First-principles data

Q: What does r2SCAN+rVV10 give for the reaction O-H* + Ir(acac)3 → O-Ir(acac)2* + Hacac (first ligand exchange) on hydroxylated α-Al2O3(0001), with 15.3 bridging OH per nm² (1.37 nm² cell)?
A: The Ir-O internuclear distance across the new bond in the optimized product structure is 2.12 Å.